Computed values

- YHf$_3$N$_4$ [R$\bar{3}$m], start: r²SCAN: G0W0 from r²SCAN τ$_e$ at 2 eV (G₀W₀) 6.8 fs, inelastic mean free path (IMFP) of 2 eV electrons from G₀W₀ 6.3 nm, hot-hole lifetime at 2 eV (G0W0) 6.2 fs, hole λ$_{inel}$ (2 eV, G₀W₀) 5.2 nm, inelastic mean free path (IMFP) of 5 eV electrons from G₀W₀ 1.1 nm
- HfPdCuIn [F-43m]: r²SCAN+rVV10 mass density 11.57 g/cm^3, signed distance to the hull of all other phases (positive above) -6 meV per atom, cohesive energy (E$_{coh}$) 4.97 eV atom⁻¹, electronic DOS g(E$_F$) 0.35 per eV per atom
- CsZnP [P6$_3$/mmc]: PBEsol, with HSE06's band energies electron mobility weighted by the density-of-states effective mass to the power 3/2 88 cm² V⁻¹ s⁻¹, electron mobility along the c axis of a tetragonal, trigonal or hexagonal crystal 90 cm² V⁻¹ s⁻¹
- Zn$_2$VO$_4$ [P4$_1$22]: r²SCAN cell volume per atom 10.6 Å³ per atom